First-principles data

Compound; Symmetry; System; Method; Remark; Result
OH-terminated m-ZrO2(-111) (4.5 bridging OH nm⁻²); -; "surface Zr atom (bonded to 6 O, and to F of the adsorbate; 1.6 Å below the adsorbate-free surface's top heavy atom) beside intact adsorbed XeF2, surface coverage 0.75 nm⁻²"; r²SCAN on r²SCAN+rVV10 geometries; at best metastable, as a reacted form is lower; "net Bader charge of the zirconium atom in the ground state 2.66 e; atoms-in-molecules (AIM) charge on Zr with the core vacancy present and its charge counted 2.72 e"
α-Al2O3; R-3c; Zr on Al's site next to Zr on Al's site, charge -2, atom: Zr with 6 O at 2.11 to 2.27 Å and 1 Zr at 2.49 Å, part of the defect; r²SCAN; -; net Bader charge on Zr in the ground state 1.52 e